HSE06 gives gallium-site beryllium next to a vacant nitrogen site in wurtzite GaN (charge +1, spin 1/2, about C3v symmetry, nucleus: N with 4 Ga at 1.90 to 1.98 Å, 1.9 Å from the atom with the most spin, mean of 6 alike) (remark: this charge is never the stable one) a ¹⁴N HFC principal value Aii (lowest in magnitude) of 2.97 MHz, an intermediate-magnitude principal value of the ¹⁴N hyperfine tensor of 3.01 MHz, a largest-magnitude principal component of the nitrogen-14 hyperfine interaction of 6.81 MHz and a core spin-polarisation contribution to the ¹⁴N Fermi contact term of -1.11 MHz.

HSE06 gives aluminum-site ruthenium in 2H-AlN (charge -1, spin 1, about C3v symmetry, nucleus: N with 3 Al at 1.82 to 1.85 Å and 1 Ru at 2.12 Å, 2.12 Å from the atom with the most spin, mean of 3 alike) (remark: the ground state is unsure) a ¹⁴N HFC principal value Aii (lowest in magnitude) of 0.81 MHz, an intermediate-magnitude principal value of the ¹⁴N hyperfine tensor of 4.71 MHz, a largest-magnitude principal component of the nitrogen-14 hyperfine interaction of 5.16 MHz and a core spin-polarisation contribution to the ¹⁴N Fermi contact term of -1.91 MHz.

HSE06 gives N on B's site next to N on B's site in h-BN [P63/mmc] (at the measured lattice, charge -1, spin 1/2, about C1 symmetry, nucleus: N with 2 N at 1.42 Å, part of the defect and with the most spin) (remark: a lower, rearranged state exists) a ¹⁴N HFC principal value Aii (lowest in magnitude) of 13.5 MHz, an intermediate-magnitude principal value of the ¹⁴N hyperfine tensor of 14.7 MHz, a largest-magnitude principal component of the nitrogen-14 hyperfine interaction of 120 MHz and a core spin-polarisation contribution to the ¹⁴N Fermi contact term of -35.1 MHz.

HSE06 predicts that silicon-site silver in beta-Si3N4 (charge 0, spin 3/2, about Cs symmetry, nucleus: N with 2 Si at 1.67 to 1.68 Å and 1 Ag at 2.01 Å, 3.35 Å from the atom with the most spin, mean of 2 alike) has a ¹⁴N HFC principal value Aii (lowest in magnitude) of 2.22 MHz, an intermediate-magnitude principal value of the ¹⁴N hyperfine tensor of 5.38 MHz, a largest-magnitude principal component of the nitrogen-14 hyperfine interaction of 14.4 MHz and a core spin-polarisation contribution to the ¹⁴N Fermi contact term of -5.18 MHz.

HSE06 predicts that Al on La's site next to N on O's site in hexagonal La2O3 [P-3m1] (charge 0, spin 1/2, on the O site with 6 La at a mean 2.73 Å, about Cs symmetry, nucleus: N with 5 La at 2.43 to 2.75 Å, part of the defect and with the most spin) (remark: this charge is never the stable one) has a ¹⁴N HFC principal value Aii (lowest in magnitude) of -20.0 MHz, an intermediate-magnitude principal value of the ¹⁴N hyperfine tensor of -20.3 MHz, a largest-magnitude principal component of the nitrogen-14 hyperfine interaction of 90.1 MHz and a core spin-polarisation contribution to the ¹⁴N Fermi contact term of -38.5 MHz.